crystal; case; method; remark; result
sublimation 1/4 Zn4(OtBu)4(Et)4(s) → ZnC6H14O(g); type: molecular crystal, space group: P-1, Z (primitive): 2, model: ordered (actual crystal disordered); rev-vdW-DF2; "this method missed its lab check on differences between like compounds; this functional's sublimation energies depend on the pseudopotentials"; "static-lattice sublimation energy 147.8 kJ/mol; sublimation enthalpy at 298 K from the static energy with a −2RT correction 142.8 kJ/mol"
solid Nb(C5H15N2Si)2(NHtBu)(NtBu) (C5H15N2Si has SMILES CN(C)[N-][Si](C)(C)C); type: molecular crystal, space group: P21/c, Z (primitive): 4, model: ordered (actual crystal disordered); rev-vdW-DF2; "this method missed its lab check on differences between like compounds; this functional's sublimation energies depend on the pseudopotentials"; "static-lattice sublimation energy 131.5 kJ/mol; sublimation enthalpy at 298 K from the static energy with a −2RT correction 126.6 kJ/mol; crystal dissociation energy into unrelaxed monomers 139.5 kJ/mol; intramolecular energy change on going from the crystal conformation to the relaxed gas-phase conformation -8.0 kJ/mol"
solid Cu(C13H25N2)(C8H18Si2) (C13H25N2 has SMILES CC(=CC(C)=NCC(C)C)[N-]CC(C)C, C8H18Si2 has SMILES C[Si](C)(C)C#C[Si](C)(C)C); P-1 phase, molecular solid, 2 formula units in each primitive cell; r2SCAN-D4//rev-vdW-DF2; the same calculation in rev-vdW-DF2 missed its lab check on differences between like compounds; "static-lattice sublimation energy 128.5 kJ/mol; ΔH_sub(298 K) 124.8 kJ/mol; D4 dispersion contribution to the static sublimation energy 92.5 kJ/mol"
sublimation 1/2 In2(C7H10F6NO2)2(Me)4(s) → InC9F6H16NO2(g) (C7H10F6NO2 has SMILES COCCNCC([O-])(C(F)(F)F)C(F)(F)F); P21/c phase, molecular solid, 2 formula units in each primitive cell; PBE0-D4//rev-vdW-DF2; the same calculation in rev-vdW-DF2 missed its lab check on differences between like compounds; "static-lattice sublimation energy 120.4 kJ/mol; ΔH_sub(298 K) 113.2 kJ/mol"
solid Zr(C14H14)Cl2 (C14H14 has SMILES c1c[cH-]c(C2CCC2c2ccc[cH-]2)c1); P21/c phase, molecular solid, 4 formula units in each primitive cell; PBE0-D4//rev-vdW-DF2; the same calculation in rev-vdW-DF2 missed its lab check on differences between like compounds; "static-lattice sublimation energy 111.1 kJ/mol; sublimation enthalpy at 298 K from the static energy with a −2RT correction 106.1 kJ/mol; D4 dispersion contribution to the static sublimation energy 106.6 kJ/mol"
solid Sn(C8H14NS2)2(Me)2 (C8H14NS2 has SMILES CN(C(=S)[S-])C1CCCCC1); 4 formula units per primitive unit cell of the Pnma molecular crystal; rev-vdW-DF2; "this method missed its lab check on differences between like compounds; this functional's sublimation energies depend on the pseudopotentials"; "static-lattice sublimation energy 190.9 kJ/mol; sublimation enthalpy at 298 K from the static energy with a −2RT correction 186.0 kJ/mol; crystal dissociation energy into unrelaxed monomers 198.6 kJ/mol; intramolecular energy change on going from the crystal conformation to the relaxed gas-phase conformation -7.6 kJ/mol"
solid Pt(C8H8F6NO2)2 (C8H8F6NO2 has SMILES COCCN=C(C=C([O-])C(F)(F)F)C(F)(F)F); disordered molecular solid treated as ordered, P-1 symmetry, primitive cell of 2 formula units, packing assumed from the corresponding palladium compound; PBE0-D4//rev-vdW-DF2; the same calculation in rev-vdW-DF2 missed its lab check on differences between like compounds; "static-lattice sublimation energy 118.7 kJ/mol; sublimation enthalpy at 298 K from the static energy with a −2RT correction 113.7 kJ/mol; D4 dispersion contribution to the static sublimation energy 145.5 kJ/mol"
solid CH3GeNO (SMILES O=C=[N][GeH3]); 4 formula units per primitive unit cell of the Pnma molecular crystal; PBE0-D4//rev-vdW-DF2; the same calculation in rev-vdW-DF2 missed its lab check on differences between like compounds; "static-lattice sublimation energy 56.7 kJ/mol; ΔH_sub(298 K) 50.4 kJ/mol; D4 dispersion contribution to the static sublimation energy 44.2 kJ/mol"
solid Pd(acac)2; molecular crystal, space group P21/c, 2 formula units per primitive cell; rev-vdW-DF2; "this method missed its lab check on differences between like compounds; this functional's sublimation energies depend on the pseudopotentials"; "static-lattice sublimation energy 126.8 kJ/mol; ΔH_sub(298 K) 120.7 kJ/mol; crystal dissociation energy into unrelaxed monomers 135.1 kJ/mol; intramolecular energy change on going from the crystal conformation to the relaxed gas-phase conformation -8.3 kJ/mol"
solid Os(C7H8)(C6H8) (C7H8 has SMILES Cc1ccccc1, C6H8 has SMILES C1=CCCC=C1); P-1 molecular solid, 2 f.u. in each primitive cell, hypothetical packing borrowed from the analogous ruthenium compound; r2SCAN+rVV10//rev-vdW-DF2; the same calculation in rev-vdW-DF2 missed its lab check on differences between like compounds; "static-lattice sublimation energy 110.7 kJ/mol; ΔH_sub(298 K) 105.0 kJ/mol"
solid Al(NMe3)2Cl2H; 4 formula units per primitive unit cell of the Pnma molecular crystal; PBE0-D4//rev-vdW-DF2; the same calculation in rev-vdW-DF2 missed its lab check on differences between like compounds; "static-lattice sublimation energy 84.8 kJ/mol; sublimation enthalpy at 298 K from the static energy with a −2RT correction 79.9 kJ/mol; D4 dispersion contribution to the static sublimation energy 83.1 kJ/mol"
sublimation 1/2 Ga2(C6H14NO)2(tBu)4(s) → GaC14H32NO(g) (C6H14NO has SMILES CC(C)(C)NCC[O-]); P21/c phase, molecular solid, 2 formula units in each primitive cell; r2SCAN+rVV10//rev-vdW-DF2; the same calculation in rev-vdW-DF2 missed its lab check on differences between like compounds; "static-lattice sublimation energy 109.8 kJ/mol; sublimation enthalpy at 298 K from the static energy with a −2RT correction 104.8 kJ/mol"
the sublimation 1/4 Zn4(OCH2tBu)4(Et)4(s) → ZnC7H16O(g); molecular crystal, space group P42/n, 2 formula units per primitive cell; r2SCAN-D4//rev-vdW-DF2; the same calculation in rev-vdW-DF2 missed its lab check on differences between like compounds; "static-lattice sublimation energy 160.0 kJ/mol; ΔH_sub(298 K) 155.4 kJ/mol"
solid Zr(C6H10NO)2(NEt2)2 (C6H10NO has SMILES CN=C(C)C=C(C)[O-]); C2/c phase, molecular solid, 2 formula units in each primitive cell; r2SCAN+rVV10//rev-vdW-DF2; the same calculation in rev-vdW-DF2 missed its lab check on differences between like compounds; "static-lattice sublimation energy 139.6 kJ/mol; sublimation enthalpy at 298 K from the static energy with a −2RT correction 134.7 kJ/mol"
solid Hf(C5H4SiMe3)(C7H7) (C5H4SiMe3 has SMILES C[Si](C)(C)c1cc[cH-]c1, C7H7 has SMILES C1=CC=C[CH-]C=C1); P21/c molecular solid, 4 f.u. in each primitive cell, hypothetical packing borrowed from the analogous zirconium compound; rev-vdW-DF2; "this method missed its lab check on differences between like compounds; this functional's sublimation energies depend on the pseudopotentials"; "static-lattice sublimation energy 118.9 kJ/mol; ΔH_sub(298 K) 113.3 kJ/mol; crystal dissociation energy into unrelaxed monomers 122.0 kJ/mol; intramolecular energy change on going from the crystal conformation to the relaxed gas-phase conformation -3.1 kJ/mol"
sublimation Zn4(dmae)4(Et)4(s) → Zn4(dmae)4(Et)4(g); type: molecular crystal, space group: P21/c, Z (primitive): 4, model: ordered (actual crystal disordered); r2SCAN-D4//rev-vdW-DF2; the same calculation in rev-vdW-DF2 missed its lab check on differences between like compounds; "static-lattice sublimation energy 146.6 kJ/mol; sublimation enthalpy at 298 K from the static energy with a −2RT correction 141.6 kJ/mol; D4 dispersion contribution to the static sublimation energy 101.4 kJ/mol"
solid Hf(acac)3(OiPr); molecular crystal, space group Pna21, 4 formula units per primitive cell, hypothetical packing copied from the Zr analogue; r2SCAN+rVV10//rev-vdW-DF2; the same calculation in rev-vdW-DF2 missed its lab check on differences between like compounds; "static-lattice sublimation energy 160.4 kJ/mol; sublimation enthalpy at 298 K from the static energy with a −2RT correction 155.4 kJ/mol"
solid Co(C10H20N3S2)3 (C10H20N3S2 has SMILES CCN(CC)C(=S)N=C([S-])N(CC)CC); molecular crystal, space group P21/c, 4 formula units per primitive cell; r2SCAN+rVV10//rev-vdW-DF2; the same calculation in rev-vdW-DF2 missed its lab check on differences between like compounds; "static-lattice sublimation energy 271.2 kJ/mol; sublimation enthalpy at 298 K from the static energy with a −2RT correction 266.3 kJ/mol"
the sublimation Zn3(C6H12NO)3(Me)3(s) → Zn3(C6H12NO)3(Me)3(g) (C6H12NO has SMILES CC([O-])=NC(C)(C)C); molecular crystal, space group P-1, 2 formula units per primitive cell; r2SCAN+rVV10//rev-vdW-DF2; the same calculation in rev-vdW-DF2 missed its lab check on differences between like compounds; "static-lattice sublimation energy 163.6 kJ/mol; sublimation enthalpy at 298 K from the static energy with a −2RT correction 158.7 kJ/mol"
solid Zr(C8H13O3)4 (C8H13O3 has SMILES CC([O-])=CC(=O)OC(C)(C)C); I41/a phase, molecular solid, 2 formula units in each primitive cell; r2SCAN+rVV10//rev-vdW-DF2; the same calculation in rev-vdW-DF2 missed its lab check on differences between like compounds; "static-lattice sublimation energy 207.5 kJ/mol; ΔH_sub(298 K) 203.2 kJ/mol"
sublimation Al2(NHtBu)2Cl4(s) → Al2(NHtBu)2Cl4(g); P21/c molecular solid, 2 f.u. in each primitive cell, hypothetical packing borrowed from the analogous gallium compound; rev-vdW-DF2; "this method missed its lab check on differences between like compounds; this functional's sublimation energies depend on the pseudopotentials"; "static-lattice sublimation energy 121.3 kJ/mol; ΔH_sub(298 K) 117.4 kJ/mol; crystal dissociation energy into unrelaxed monomers 125.5 kJ/mol; intramolecular energy change on going from the crystal conformation to the relaxed gas-phase conformation -4.2 kJ/mol"
solid Y(C5Me5)2(allyl); P21/c phase, molecular solid, 4 formula units in each primitive cell; r2SCAN-D4//rev-vdW-DF2; the same calculation in rev-vdW-DF2 missed its lab check on differences between like compounds; "static-lattice sublimation energy 112.0 kJ/mol; sublimation enthalpy at 298 K from the static energy with a −2RT correction 107.0 kJ/mol; D4 dispersion contribution to the static sublimation energy 77.4 kJ/mol"
solid Ni(C6H14PSe2)2 (C6H14PSe2 has SMILES CC(C)P(=[Se])([Se-])C(C)C); molecular crystal, space group P21/c, 2 formula units per primitive cell; r2SCAN-D4//rev-vdW-DF2; the same calculation in rev-vdW-DF2 missed its lab check on differences between like compounds; "static-lattice sublimation energy 154.6 kJ/mol; ΔH_sub(298 K) 151.6 kJ/mol; D4 dispersion contribution to the static sublimation energy 94.7 kJ/mol"
solid Co(C14H24N2)(C5H5) (C14H24N2 has SMILES C(C=NC1CCCCC1)=NC1CCCCC1); P-1 phase, molecular solid, 2 formula units in each primitive cell; r2SCAN+rVV10//rev-vdW-DF2; the same calculation in rev-vdW-DF2 missed its lab check on differences between like compounds; "static-lattice sublimation energy 141.7 kJ/mol; ΔH_sub(298 K) 137.6 kJ/mol"
solid Mo(C20H30Si)H2 (C20H30Si has SMILES Cc1c(C)c(C)[c-]([Si](C)(C)[c-]2c(C)c(C)c(C)c2C)c1C); P-1 molecular solid, 4 f.u. in each primitive cell, hypothetical packing borrowed from the analogous tungsten compound; rev-vdW-DF2; "this method missed its lab check on differences between like compounds; this functional's sublimation energies depend on the pseudopotentials"; "static-lattice sublimation energy 134.1 kJ/mol; sublimation enthalpy at 298 K from the static energy with a −2RT correction 129.1 kJ/mol; crystal dissociation energy into unrelaxed monomers 137.0 kJ/mol; intramolecular energy change on going from the crystal conformation to the relaxed gas-phase conformation -2.9 kJ/mol"
sublimation Hf2(C6H15NSi)2(NMe2)4(s) → Hf2(C6H15NSi)2(NMe2)4(g) (C6H15NSi has SMILES CC(C)(C)[Si](C)(C)[N-2]); P21/c phase, molecular solid, 2 formula units in each primitive cell; rev-vdW-DF2; "this method missed its lab check on differences between like compounds; this functional's sublimation energies depend on the pseudopotentials"; "static-lattice sublimation energy 155.2 kJ/mol; sublimation enthalpy at 298 K from the static energy with a −2RT correction 150.2 kJ/mol; crystal dissociation energy into unrelaxed monomers 159.5 kJ/mol; intramolecular energy change on going from the crystal conformation to the relaxed gas-phase conformation -4.4 kJ/mol"
solid Al(C4H11N)(Me)Cl2 (C4H11N has SMILES CC(C)(C)N); molecular P212121 phase with a 4-formula-unit primitive cell; r2SCAN-D4//rev-vdW-DF2; the same calculation in rev-vdW-DF2 missed its lab check on differences between like compounds; "static-lattice sublimation energy 105.7 kJ/mol; ΔH_sub(298 K) 100.7 kJ/mol; D4 dispersion contribution to the static sublimation energy 43.5 kJ/mol"
InBr3 sublimation as In2Br6 vapor (2 formula units per gas molecule); layer structure, SG C2/m, 2 f.u./primitive cell; r2SCAN-D4//rev-vdW-DF2; "the same calculation in rev-vdW-DF2 missed its lab check on differences between like compounds; the volume may be wrong, to judge by measurements"; "static-lattice sublimation energy 166.9 kJ/mol; ΔH_sub(298 K) 162.1 kJ/mol"
solid Si12H12O18 (SMILES O1[SiH]2O[SiH]3O[SiH]4O[SiH]1O[SiH]1O[SiH](O2)O[SiH]2O[SiH]5O[SiH](O[SiH](O2)O3)O[SiH](O[SiH](O5)O1)O4); molecular crystal, space group Pbca, Z = 8; r2SCAN+rVV10//rev-vdW-DF2; the same calculation in rev-vdW-DF2 missed its lab check on differences between like compounds; "static-lattice sublimation energy 147.6 kJ/mol; sublimation enthalpy at 298 K from the static energy with a −2RT correction 142.6 kJ/mol"
solid Ta(NMe2)4Cl; P21/c phase, molecular solid, 4 formula units in each primitive cell; PBE0-D4//rev-vdW-DF2; the same calculation in rev-vdW-DF2 missed its lab check on differences between like compounds; "static-lattice sublimation energy 86.3 kJ/mol; sublimation enthalpy at 298 K from the static energy with a −2RT correction 81.3 kJ/mol; D4 dispersion contribution to the static sublimation energy 88.9 kJ/mol"
solid Ru(C5H7O3)3 (C5H7O3 has SMILES COC(=O)C=C(C)[O-]); P-1 molecular solid, 2 f.u. in each primitive cell, hypothetical packing borrowed from the analogous aluminum compound; r2SCAN-D4//rev-vdW-DF2; the same calculation in rev-vdW-DF2 missed its lab check on differences between like compounds; "static-lattice sublimation energy 136.1 kJ/mol; sublimation enthalpy at 298 K from the static energy with a −2RT correction 131.1 kJ/mol; D4 dispersion contribution to the static sublimation energy 81.6 kJ/mol"
solid Ti(C9H15N2)(C5H4tBu)Cl2 (C9H15N2 has SMILES CC(C)c1cc(C(C)C)[n-]n1); C2/c phase, molecular solid, 4 formula units in each primitive cell; r2SCAN+rVV10//rev-vdW-DF2; the same calculation in rev-vdW-DF2 missed its lab check on differences between like compounds; "static-lattice sublimation energy 141.3 kJ/mol; sublimation enthalpy at 298 K from the static energy with a −2RT correction 136.3 kJ/mol"